Calculated properties

crystal  space group  case  method  remark  E_vac − E_VBM [eV]
MnCdPI  P3m1, trigonal  (11-20) surface plane, 3.9 Å film  DFT-PBE  -  4.51
tetragonal LaNbO4  -  (001) surface plane, 8.6 Å film  HSE06@PBE  -  8.02
Zn5S3SeTe  Imm2, orthorhombic  (100) surface plane, 5.9 Å film  DFT (LDA)  -  5.19
PbCdSSe  P3m1, trigonal  (11-20) surface plane, 8.1 Å film  r2SCAN+rVV10  -  5.61
MgAl2H8  -  neutral missing Al atom in a sheet, 44-atom cell  DFT-PBEsol  doubtful  5.60
In2AlP2As  P3m1, trigonal  (11-20) surface plane, 6.2 Å film  DFT (LDA)  -  5.52
InAl3N4  P3m1, trigonal  (11-20) surface plane, 6.4 Å film  HSE06@PBE  -  6.26
HfS2  P6_3/mmc, hexagonal  2D sheet, 1 layer  PBE+D3(BJ)  -  6.89